DFT results

PET-OMAD-S (machine-learned potential) gives Mg₃HgO₄ (Cmmm) (biaxial ε∥ = -1.5%, (100) plane) a ΔE vs. the undeformed cell of 3.770 meV per atom and an avg. in-plane stress (+ = tension) of -3.777 GPa.
DFT (PBEsol) predicts that In3Ga2As2Sb3 (Cm) (+0.75% uniaxial strain along [100]) has a ΔE vs. the undeformed cell of 0.393 meV per atom and a stress along the uniaxial loading direction (positive for tension) of 0.605 GPa.
DFT (PBE) gives BaCaTi₂O₆ (P4/mmm) (+1% [001] uniaxial strain) a ΔE vs. the undeformed cell of 0.942 meV per atom and a stress along the uniaxial loading direction (positive for tension) of 2.416 GPa.
PET-MAD-S 1.6 (machine-learned potential) gives VW₂Ge₃Si₃ (Cm) (biaxial ε∥ = -4.5%, (001) plane) a ΔE vs. the undeformed cell of 86.51 meV per atom and an avg. in-plane stress (+ = tension) of -24.24 GPa.